{"formula": "Co2GeSi", "sg": "C2/m", "case": "(100) surface, 5.8 Å film", "xc": "DFT (PBE)", "work function Φ [eV]": 4.43}
{"formula": "SnMoS4", "case": "tantalum replacing molybdenum (Ta_Mo) in a sheet, dopant: Ta, 16.7%", "xc": "DFT (PBE)", "work function Φ [eV]": 5.92}
{"formula": "FeIrAl2(110) surface", "sg": "Fm-3m, no. 225", "case": "thickness t = 6.2 Å", "xc": "DFT (PBEsol)", "work function Φ [eV]": 4.85}
{"formula": "ThCu2(11-20) surface", "sg": "P6/mmm, no. 191", "case": "thickness t = 10.8 Å", "xc": "DFT (PBEsol)", "work function Φ [eV]": 3.78}
{"formula": "In2AlP3(10-10) surface", "sg": "P-3m1, no. 164", "case": "thickness t = 9.9 Å", "xc": "DFT (PBE)", "work function Φ [eV]": 4.35}
{"formula": "InAuNiSn(11-20) surface", "sg": "P3m1, no. 156", "case": "thickness t = 6.2 Å", "xc": "DFT (PBE)", "work function Φ [eV]": 4.49}
{"formula": "IrMoO5(010) surface", "sg": "Amm2, no. 38", "case": "thickness t = 5.9 Å", "xc": "DFT (PBE)", "work function Φ [eV]": 5.50}
{"formula": "Ti2SiGe", "sg": "C2/m", "case": "(010) surface, 3.6 Å film", "xc": "PW91", "work function Φ [eV]": 3.82}
{"formula": "Ca2Au2Pb", "sg": "P4/mbm", "case": "(100) surface, 7.9 Å film", "xc": "r2SCAN meta-GGA", "work function Φ [eV]": 3.19}
{"formula": "Ta3Ge4Si2(001) surface", "sg": "C2, no. 5", "case": "thickness t = 6.7 Å", "xc": "DFT (PBEsol)", "work function Φ [eV]": 4.36}
{"formula": "MnFeNi2(100) surface", "sg": "I-4m2, no. 119", "case": "thickness t = 3.5 Å", "xc": "DFT (PBEsol)", "remark": "not the ground state", "work function Φ [eV]": 4.16}
{"formula": "ZrTi2N3(110) surface", "sg": "I4/mmm, no. 139", "case": "thickness t = 6.5 Å", "xc": "DFT (PBEsol)", "work function Φ [eV]": 2.66}